{"compound": "Nb3CN2", "space_group": "Cmc21", "system": "neutral point defect Vac(Nb) (next to 1 C and 5 N), 24-site supercell, all Δμ = 0 relative to the elemental phases", "method": "revTPSS", "remark": "doubtful: it includes the strain energy of another functional's geometry", "E_form [eV]": 3.5}
{"compound": "Ti3V", "space_group": "Cmcm", "system": "(001) face, 8.5 Å thick", "method": "HSE", "density of states within about 0.2 eV of the Fermi energy [states/eV per atom]": 1.072}
{"compound": "RbTl3I4", "space_group": "Cmmm", "system": "neutral point defect Vac(I) (next to 1 Rb and 5 Tl), 32-site supercell, all Δμ = 0 relative to the elemental phases", "method": "GGA-PBEsol", "E_form [eV]": 2.9}
{"compound": "Zr5Ru", "space_group": "P4/mmm", "system": "(110) face, 9.2 Å thick", "method": "HSE", "density of states within about 0.2 eV of the Fermi energy [states/eV per atom]": 0.812}
{"compound": "MgHf2Pd9", "space_group": "P4/mmm", "system": "neutral point defect Vac(Pd) (site 4 of 4), 24-site supercell, all Δμ = 0 relative to the elemental phases", "method": "HSE", "remark": "doubtful: it includes the strain energy of another functional's geometry", "E_form [eV]": 2.0}
{"compound": "RuIr", "space_group": "I41/amd", "system": "(110) face, 5.4 Å thick", "method": "GGA-PBEsol", "surface energy γ [J/m2]": 3.4}
{"compound": "Pd12Sn3Bi", "space_group": "P4/mmm", "system": "neutral point defect Pd(i), 32-site supercell, all Δμ = 0 relative to the elemental phases", "method": "r²SCAN", "remark": "doubtful", "E_form [eV]": 3.7}
{"compound": "Zr2TiNbN4", "space_group": "P-6m2", "method": "PET-MAD-S 1.6 (machine-learned potential)", "elastic constant C44 [GPa]": 152.2, "Poisson's ratio (Voigt–Reuss–Hill average)": 0.203, "polycrystalline longitudinal elastic wave velocity vl [km/s]": 8.192, "isotropic aggregate VS [km/s]": 5.003, "θD from elastic constants [K]": 738.1}